[r²SCAN+rVV10] Si2Cl6 adsorbed on α-cristobalite SiO2(101) with 4.9 F per nm², coverage 0.61 per nm², intact: surface distortion energy = 0.00 eV, adsorbate contribution to the deformation energy = 0.08 eV, ΔE_int of the deformed adsorbate and slab = -0.57 eV, E_ads,nl (nonlocal dispersion part of the adsorption energy) = -0.39 eV